First-principles data

Rb4Hf2B7N7F12 in No. 143; DFT-r2SCAN; density 3.75 g/cm^3; energy above the convex hull of competing phases 34 meV atom⁻¹; cohesive energy E_c 5.87 eV per atom
BaPa2P4(211) surface in No. 122; DFT-PBEsol; E_surf 1.0 J m-2